{"compound": "Cl interstitial near the amorphous HfO2/amorphous InGaZn4O7 interface", "system": "3.2 Å into the amorphous InGaZn4O7 from interface 2, bonded to 3 Hf + 1 In + 1 Zn at charge +3, bonded to 2 Zn at charge -1", "method": "r2SCAN meta-GGA", "remark": "one site in one model; a metastable level in HSE06; the glass itself may hold the carrier; not converged with the cell's size; the same calculation in HSE06 missed its lab check", "trap energy ET − EV for the +1/0 transition, with respect to the a-InGaZn4O7 valence band [eV]": 0.50}